Computed values

Task: estimate the HSE result for MnTlSbI6 (space group P312).
Answer: calculated band-gap energy 2.76 eV

Q: What does r²SCAN give for Co4NbZr2Ge4 (space group Imm2)?
A: The calculated band-gap energy is 0.00 eV.